LDA gives ScTaO4 (scandium tantalate) (space group No. 119) an effective mass of electrons of 0.46 m_0.
r2SCAN+SOC predicts that SnGeS4 (space group P21) has an effective mass of electrons of 0.48 m_0.
rSCAN gives ordered Ga0.75Al0.25As0.25Sb0.5P0.25 (space group No. 6) (remark: doubtful) an effective mass of electrons of 0.17 m_0.
r²SCAN predicts that BeMgSn2As4 (space group No. 82) (remark: doubtful) has an effective mass of electrons of 0.09 m_0.